Computed values

Ga₃AlN₂As₂ (#160) by PET-OMat-S (machine-learned potential) (remark: without LO-TO splitting) -> highest-frequency Γ mode without LO–TO splitting 645 cm⁻¹
Ga₂TeS (#186), biaxially strained by +1.6% in the (0001) plane by rVV10 (remark: without LO-TO splitting) -> highest-frequency Γ mode without LO–TO splitting 276 cm⁻¹
NiGeO₃ (#161) by PBEsol (remark: not the ground state) -> formation energy per atom -1.26 eV/atom
GaAl2BSb4 (Amm2) by PBEsol -> cell volume per atom 26.1 Å3/atom
Ti₄SeS (#187) by PET-MAD-S 1.6 (machine-learned potential) -> compression modulus 122 GPa
Sr₂Sn₄SbAs₃ (#8) by PBEsol -> compression modulus 45 GPa
GaAl₄AsSb₄ (#160), biaxially strained by +3% in the (0001) plane by r2SCAN (remark: without LO-TO splitting) -> highest-frequency Γ mode without LO–TO splitting 354 cm⁻¹
chalcopyrite ZnSiP2 (I-42d) by r2SCAN -> cell volume per atom 18.9 Å3/atom
Ca6S5Te (C2/m) by HSE06 -> average of the 6 shortest interatomic distances from the Ca site 2.912 Å
Ca₃SeC₃ (#187), uniaxial strain ∥ [0001]: -1.5% by HSE06 -> calculated minimum vertical band gap 2.806 eV, E(ε) − E(0) 1.774 meV/atom, uniaxial normal stress (compression negative) -1.989 GPa
HgZn₇S₆Se₂ (#156) by PBEsol (remark: doubtful) -> mean clamped-ion dielectric constant 6.849, κl,avg (300 K) 4.543 W m⁻¹ K⁻¹, lattice thermal conductivity perpendicular to the c axis at 300 K 5.802 W m⁻¹ K⁻¹, c-axis phonon thermal conductivity κph at T = 300 K 2.026 W m⁻¹ K⁻¹, mean κ_lat of the monoisotopic crystal at T = 300 K 4.739 W m⁻¹ K⁻¹, polarization-averaged long-wavelength refractive index 2.617
MgTe (#136) by evGW0@r2SCAN -> calculated minimum vertical band gap 4.093 eV [observed: MgTe (zincblende, F-43m): band gap = 3.4 eV (direct, low temperature)]
L12 Ni₃Sn (#221) by LDA -> N(E) within ~0.4 eV of EF 0.784 states/eV per atom
Rb₅LiO₆ (#44) by r2SCAN -> mean nearest-neighbour (NN) distance of lithium for a coordination number of 6 2.385 Å
Cu4Si (I-42m) by PET-OMat-S (machine-learned potential) (remark: without LO-TO splitting) -> highest-frequency Γ mode without LO–TO splitting 424 cm⁻¹
LaPbSbO₆ (#149), biaxially strained by +1% in the (112̄0) plane by r2SCAN -> E(ε) − E(0) 1.519 meV/atom, direction-averaged in-plane stress σip (positive for tension) 1.622 GPa
Ni₃Sn₄ (#12), 20 GPa by HSE06 -> calculated band gap 0.00 eV [observed: Ni3Sn4 (C2/m) at ambient pressure: band gap = 0 eV (metallic, no gap)]
Ta₂MoIr (#123) by BEEF-vdW -> formation energy per atom -0.38 eV/atom
Hf2N2Te (P63/mmc) by r2SCAN -> N(E) within ~0.2 eV of EF 0.073 states/eV per atom
Mg₂SiO₄ (#36), biaxially strained by -1.2% in the (001) plane by r2SCAN -> static dielectric constant 13.2 [observed: unstrained Mg2SiO4 (forsterite, Pnma): static permittivity = 6.2 (298 K)]
CaNi₄S₂O₆ (#164) by PBEsol -> modulus of rigidity (Hill average) 32.26 GPa, E_VRH 83.84 GPa, largest normal-mode wavenumber at the simulation cell's Brillouin-zone center 559.5 cm⁻¹, max. atomic spin moment ms 0.401 μB, Poisson's ratio νH in the Hill approximation 0.299, longitudinal sound velocity vl (polycrystalline) 4.963 km/s
K₂YTlI₆ (#146) by r2SCAN -> cell volume per atom 47.5 Å3/atom
ScZn₂ (#191) by MACE-MPA-0 (machine-learned potential) -> min. optical phonon freq. at Γ (imag. as negative) 104.5 cm⁻¹
Ru₂PtNi (#65) by MACE-MPA-0 (machine-learned potential) -> cell volume per atom 13.7 Å3/atom